We ran r2SCAN+rVV10 on a surface Al atom (bonded to 3 N, and to C of the adsorbate; 0.2 Å above the adsorbate-free surface's top heavy atom) beside reacted SiMe3(NHSiMe3) (split into C5H16NSi2 (on Al and N) and CH3 (on Al)) on AlN(10-10) (clean surface) (surface concentration Γ = 0.59 nm⁻²) (remark: other products may be lower) and found that its length of the shortest aluminum–nitrogen bond is 1.90 angstrom, its maximum Al–N bond length is 1.99 angstrom and its Al–C(ads) bond length is 1.99 angstrom.